Q: What does r²SCAN + transition-state theory with r²SCAN vibrations give for the Lu adatom on Al-terminated L12 Al3Lu(110) (ideal cut, lowest-energy termination) (remark: this method missed its lab check on pure metals' adatoms; its lowest form is Lu on Al's site plus Al adatom; a lower path may exist; uses lower magnetic states in which it wasn't relaxed; this ideal face wouldn't be stable in equilibrium)?
A: The log₁₀(D_∥ / cm² s⁻¹) of the defect at 300 °C, parallel to [001] is -10.9, the log10 of the surface mass-transport diffusivity δD (cm³/s) at 100 °C along [001], stoichiometric crystal is -34.0, the log10 of the surface mass-transport diffusivity δD (cm³/s) at 300 °C along [001], stoichiometric crystal is -25.0 and the log10 of the surface mass-transport diffusivity δD (cm³/s) at 400 °C along [001], stoichiometric crystal is -22.5.

Task: estimate the r²SCAN+rVV10 result for the reaction Si-H + HBr → Si-Br + H2 of one molecule with one Si-H bond in a-SiN:H with 20 at.% H (Si44N62H26 model) (one representative scissile bond of 1.48 Å, first coordination shells: 1 H and 3 N around the attacked Si, 1 Si around the leaving H) (remark: barely checked against measurements; the glass is a bond-switching model; probably about 0.2 eV too low, to judge by coupled cluster on molecules).
Answer: energy of the transition state with respect to the separated reactants (free molecule and glass) 1.73 eV and activation energy E_a from the lowest-energy pre-reaction state at the bond 1.36 eV

Q: What does HSE06 give for monoclinic (P21/c) Hf0.5Zr0.5O2 with Mg on 3.12% of the cation sites and W on 3.12% of the cation sites (stress-free, one quasi-random Hf15Zr15MgWO64 cell)?
A: The mean static dielectric constant at fixed strain is 18.6, the lowest principal low-frequency permittivity at constant strain, electronic plus ionic is 15.5, the median principal value of the static relative permittivity tensor, constant strain is 19.3 and the largest eigenvalue of the static dielectric tensor at fixed strain is 21.1.

Task: estimate the one-shot HSE06 on r²SCAN+rVV10 orbitals and geometries result for a free-standing (110) film of 10 cation layers cut from monoclinic (P21/c) ZrO2 (bare) (remark: this method missed its lab check; the k-mesh can miss a band edge).
Answer: ionisation energy I from bulk E_v (mean of top and bottom faces) 6.83 eV

Q: What does transition-state theory on HSE06-D3(BJ)//r²SCAN+rVV10 give for the reaction Ru(EtCp)2 → C14H17Ru* + H* (by C-H scission, and then H2O leaves to the gas, taking the surface's OH with it; Ru(EtCp)2 = bis(ethylcyclopentadienyl)ruthenium) on Cu2O(100) with 5.6 bridging OH per nm² (a model of copper's native oxide) (1.43 nm² cell, gas at 10 Pa) (remark: r2SCAN+rVV10 missed its lab check on sticking probabilities; an upper limit)?
A: The log10 of net reaction events per site per second at 150 °C, disregarding competing reactions is -5.3, the log10 of net reaction events per site per second at 250 °C, disregarding competing reactions is -4.0, the log10 of net reaction events per site per second at 350 °C, disregarding competing reactions is -3.4 and the log10 of net reaction events per site per second at 450 °C, disregarding competing reactions is -3.0.

Task: estimate the transition-state theory on HSE06-D3(BJ)//r²SCAN+rVV10 result for tricarbonyl(trimethylenemethane)ruthenium adsorbed on a full inhibitor layer of (dimethylamino)trimethylsilane (bound by SiMe3(NMe2) + H* → SiC3H9* + C2H7N; 2.7 per nm²), less one molecule per cell, on amorphous WO3 slab with a surface OH density of 4.1 per nm², modeling the native oxide on tungsten (surface cell area 1.46 nm²) (remark: not checked against measurements; one patch of a glass that a learned potential made; with estimated vibrations).
Answer: k_B T² d ln k_des/dT for molecular desorption at 250 °C 0.70 eV, log10[k_des,mol (s⁻¹)] at 150 °C 9.2, log10[k_des,mol (s⁻¹)] at 250 °C 10.8 and log10[k_des,mol (s⁻¹)] at 350 °C 11.9

Q: What does PBEsol ΔSCF on r²SCAN+rVV10 geometries give for an O atom (in OH; bonded to H, and to 2 Ir of the surface) of the adsorbed product of the step H2O → OH* + H* (H2O dissociates at a bond to H) on bare Ir(111) (coverage 0.98 per nm²) (remark: the product may have lower forms)?
A: The O 1s BE (vs. E_F, one-point calibration to experiment) is 530.82 eV.

Q: What does r²SCAN+rVV10//rev-vdW-DF2 give for the reaction CCHCH2CCCHCHC* → CHCCCH2CHC* + CHC* on Rh(211) (remark: not checked against measurements; the slab's lower magnetic state isn't used)?
A: The reaction energy for separately adsorbed reactants and products is -0.43 eV.

Q: What does DD-PBE0 give for O-vacancy defect in an a-In-Zn-O film composition of In:Zn = 5:1 (atomic) (mean over samples, E_F = E_c, versus ½O2) (remark: a learned potential made the glass; not checked against measurements)?
A: The sum of the lowest formation energy and the long-range migration barrier, charge +2 is 2.78 eV.

Task: estimate the LAK ΔSCF on r²SCAN geometries result for an O atom (bonded to 3 Al at 1.78 to 1.97 Å and 1 Ru at 2.22 Å; 2.2 Å into the amorphous Al2O3 from the electrode's outer plane) in a stack of amorphous Al2O3 sandwiched between two Ru(0001) electrodes (remark: atoms' shifts narrowly missed their lab check; one small model of the interface; the stack has a lower, rebuilt form; the oxide's binding energies are probably too high).
Answer: O 1s BE (vs. E_F, calibrated to one measured line) 531.03 eV

Q: What does HSE06 give for an Al substitutional on Zn neighboring a Zn-site vacancy (Al_Zn–V_Zn) in wurtzite ZnO in P63mc (charge +1, spin 1, about Cs symmetry, nucleus: Zn with 4 O at 1.94 to 2.00 Å, 2.0 Å from the atom with the most spin, mean of 2 alike, the lower in isotropic coupling's size of 2 such) (remark: the isotropic part lacks core polarization)?
A: The isotropic hyperfine coupling constant of ⁶⁷Zn is -9.32 MHz and the axial component (A∥ − A_iso)/2 of the ⁶⁷Zn hyperfine tensor is -0.88 MHz.

Q: What does HSE06 on r²SCAN+rVV10 geometries give for a free-standing (111) film of 2 cation layers cut from polar orthorhombic (Pca21) Hf0.5Zr0.5O2 (polar axis c, Hf and Zr in alternate planes, in-plane lattice relaxed, with areas as cut, bare, faces named by its polarization as cut) (remark: not checked against measurements)?
A: The bulk energy of the parent phase with respect to monoclinic P21/c bulk is 66.5 meV per cation.

Task: estimate the transition-state theory on r²SCAN+rVV10 result for the reaction Si-H* + MoCl5 → Si-MoCl4* + HCl on Si(100)-(2×1):H with one H per dimer atom (supercell area 1.18 nm², p_gas = 10 Pa) (remark: this method missed its lab check on sticking probabilities; with estimated vibrations).
Answer: log10 of net reaction events per site per second at 150 °C, disregarding competing reactions -0.8, log10 of net reaction events per site per second at 250 °C, disregarding competing reactions -0.7, log10 of net reaction events per site per second at 350 °C, disregarding competing reactions -0.6 and log10 of net reaction events per site per second at 450 °C, disregarding competing reactions -0.5

Q: What does r²SCAN+rVV10 give for the reaction O-H* + SiH3Me → O-SiH2Me* + H2 (first ligand exchange) on amorphous SiO2 with a surface OH density of 4.1 nm⁻² (cell area 1.45 nm²) (remark: not checked against measurements; one patch of a glass that a learned potential made)?
A: The E(pre-reaction complex) − E(surface) − E(gas-phase reactant) is -0.49 eV, the overall reaction energy ΔE (isolated reactants → isolated products) is -1.09 eV, the energy of the separated products relative to the separated reactants for the best site identified is -1.19 eV, the energy of reaction with all products still adsorbed, relative to the isolated reactants is -1.13 eV and the desorption energy E_des of the gaseous product is 0.04 eV.

Q: What does PBEsol give for randomly distributed substitutional P on Si sites in MoSi2 in I4/mmm (Si-site fraction 5%, overall site fraction 3.2/100)?
A: The typical d_NN(P–P) is 5.13 Å, the typical nearest-neighbor distance from P to Mo is 2.55 Å, the typical nearest-neighbor distance from P to Si is 2.59 Å, the typical d_NN(Mo–Mo) is 3.19 Å, the typical nearest-neighbor distance from Mo to Si is 2.59 Å and the typical d_NN(Si–Si) is 2.57 Å.

Q: What does CCSD(T)//PBE0-D3(BJ) give for the gas-phase reaction Al(N(CH3)2)2(EtCp) → Al(cyclo[C(CH2)CHCHCHCH])(N(CH3)2)2 + CH3 (remark: not checked against measurements)?
A: The ΔH_298K of reaction is 319.3 kJ mol⁻¹.

Q: What does r²SCAN+rVV10 give for Ba-doped polar orthorhombic ZrO2 (Pca2₁) with Ba on 9.38% of cation sites and charge-compensating vacancies on 4.69% of O sites (σ = 0, Zr29Ba3O61 SQS (one configuration), lowest path found for P reversal of 32 f.u., no constraint on the path) (remark: not checked against measurements; the polar phase is strongly distorted; the saddle is unconfirmed)?
A: The energy barrier for polarization reversal is 19.1 meV per formula unit.

Q: What does RPBE//rev-vdW-DF2 give for cyclo[C(CH(CH3)2)CH2CH2CH(CH3)CHCH](ads) → cyclo[C(CH(CH3)2)CH2CH2C(CH3)CHCH](ads) + H(ads) on Ru(10-15) (remark: not checked against measurements)?
A: The reaction energy for separately adsorbed reactants and products is -0.30 eV.

Task: estimate the HSE06 result for defect complex V_O + 2 H near the heterointerface of an amorphous Al2O3 film on amorphous InGaZnO4 (depth in a-InGaZnO4 = 6.4 Å, relative to interface 1) (remark: one site in one model; shallow levels aren't counted; the passivant doesn't stay bonded at the defect; includes a wider rearrangement of the stack; its depth differs with its charge).
Answer: most stable defect charge state with the Fermi energy at the amorphous InGaZnO4 valence-band edge 4 e and equilibrium charge state at E_F = E_C in a-InGaZnO4 2 e

Q: What does optB88-vdW//rev-vdW-DF2 give for CHNH* dissociation into HCN* + H* on ScSi(010) (Sc/Si termination, c < a < b setting) (remark: the same calculation in rev-vdW-DF2 missed its lab check)?
A: The reaction barrier measured from the adsorbed reactant is 1.45 eV.

Q: What does LAK on r²SCAN geometries give for a Ga atom (neighbours O at 1.82, 1.83 and 1.84 Å; nearest metal Ga at 2.67 Å; 1.9 Å from the defect) with the most spin in its sphere at an O vacancy (charge +1; the missing O was bonded to 2 Ga and 1 Zn; nearest metals Ga at 1.9 Å, Ga at 1.9 Å, Zn at 2.8 Å, Ga at 3.2 Å and Ga at 3.3 Å) in amorphous multicomponent oxide with In, Ga and Zn cations in a mole ratio of 1:3:2 (remark: not checked against measurements; a learned potential made the glass; the isotropic part lacks core polarization; this form is never the stable one in HSE06)?
A: The isotropic hyperfine coupling a_iso of gallium-69 is 1017 MHz, the principal value of A(⁶⁹Ga) with the smallest magnitude is 948 MHz, the ⁶⁹Ga hyperfine tensor eigenvalue of second-largest magnitude is 951 MHz and the gallium-69 principal hyperfine parameter A of largest magnitude is 1153 MHz.

Task: estimate the PBEsol result for the N–vacancy pair moving on the O sublattice in periclase (MgO) (path: the lowest for long-range travel, charge +1) (remark: not checked against measurements).
Answer: diffusion energy barrier 2.43 eV

Q: What does harmonic transition-state theory on RPBE//rev-vdW-DF2 give for BHN(CH3)2* → BN(CH3)2* + H* on Mo(321)?
A: The log10 of the forward rate coefficient in s⁻¹ at 200 °C is 11.8, the log10 of the forward rate coefficient in s⁻¹ at 300 °C is 12.1, the log10 of the forward rate coefficient in s⁻¹ at 400 °C is 12.2 and the log10 k_b (s⁻¹ per site, unit coverages) at 300 °C is 7.7.

Q: What does r²SCAN+rVV10 give for BF3 adsorbed at the hydroxylated (001) surface of anatase TiO2, with a terminal OH density of 4.7 nm⁻² (undissociated, 0.78 molecules/nm²) (remark: the real surface's reconstruction is left out)?
A: The distortion energy of the surface on adsorption is 0.44 eV, the energy cost of distorting the adsorbate from its free geometry to its adsorbed geometry is 1.31 eV, the interaction energy (E_int) of the distorted fragments, adsorbate and surface is -2.75 eV, the dispersion component of the adsorption energy from the nonlocal correlation functional is -0.15 eV, the ΔZPE_ads is 0.02 eV and the ω_max of the adsorbate (harmonic) is 1197 cm^-1.

Q: What does ωB97M-V/SMD//B3LYP-D4 with no outer waters give for [MoO3(C2H2O3)]²⁻ dissolved in water (distorted trigonal bipyramidal, singlet, ligand bound by 1 alcohol O and 1 carboxyl O; ligand, in any protonation state: glycolate)?
A: The Wiberg bond order from Mo to the ligand's alcohol O is 0.62, the Mo–O(carboxyl) Wiberg bond index is 0.22, the lowest molybdenum–oxido Wiberg bond order is 1.45 and the greatest Wiberg BO of any Mo–oxo bond is 1.48.

Task: estimate the ωB97X-D3(BJ) result for the gas-phase reaction of RhCl(PF3) with H2 giving the oxidative-addition product RhH2Cl(PF3).
Answer: molar reaction entropy Δ_rS at T = 298 K and p = 1 bar -119.5 J/(mol K) and ΔZPVE from reactants to products 16.2 kJ mol⁻¹

Task: estimate the ωB97X-D3(BJ) result for gaseous GeH3Cl⁻ (doublet, anion of: chlorogermane).
Answer: E_ZPE 0.567 eV, lowest vibrational frequency in the harmonic approximation 152 cm^-1 and maximum harmonic vibrational wavenumber 2036 cm^-1

Q: What does HSE06 on r²SCAN geometries give for an O atom (bonded to 2 In and 1 Ga; 3.52 Å from the defect) at an O vacancy holding two H (charge 0; as two H on metals; the missing O was bonded to 2 In and 2 Ga; nearest metals Ga at 2.1 Å, In at 2.1 Å, Ga at 2.2 Å, In at 2.5 Å and Ga at 3.3 Å) in amorphous InGaO_x (In/Ga = 3/1) (remark: such values missed their lab check; a learned potential made the glass)?
A: The C_Q (e²qQ/h) of ¹⁷O is 4.72 MHz.

Q: What does DD-PBE0 give for F on O's site in amorphous In-Ga-Zn oxide (In:Ga:Zn = 3:1:1) (at an O site originally bonded to Zn at 1.91 Å, In at 2.02 Å, In at 2.03 Å, Fermi level at the conduction band minimum, against ½F2 and ½O2) (remark: a learned potential made the glass; not checked against measurements; one site in one model)?
A: The defect formation energy, q = +1 is -0.77 eV.

Q: What does r²SCAN+rVV10 give for one Sc atom on free-standing pristine hexagonal bilayer SiO2 (remark: this method missed its lab check)?
A: The E_ads at the most favorable site, referenced to the isolated atom, positive for binding is 0.49 eV, the energy of the transition state for crossing the sheet, with the free atom as zero is 0.65 eV, the formation energy at the most stable site, referenced to bulk Sc is 3.71 eV and the relative energy of the pass-through transition state (zero: Sc atom in its bulk) is 4.85 eV.

Q: What does transition-state theory on optB88-vdW//r²SCAN+rVV10 give for the reaction O-H* + SiHCl3 → O-SiCl3* + H2 on amorphous Al2O3 with 7.2 OH/nm² (supercell area 1.11 nm², p_gas = 10 Pa) (remark: r2SCAN+rVV10 missed its lab check on sticking probabilities; a higher saddle may lie on the way; includes a surface proton's move; one patch of a glass that a learned potential made; other bonds change too; the slab has a lower form; with estimated vibrations)?
A: The log10 k_fwd (k_fwd in s⁻¹, adsorbed reactant) at 250 °C is 7.4.

Q: What does r²SCAN+rVV10 give for 4H-SiC(0001), with one H on each top Si atom, after adsorbing 1.0 O per nm² (0.98 nm² cell) (remark: on the hexagonally stacked one of this polytype's two terraces)?
A: The back bonds broken per computational cell is 0.0.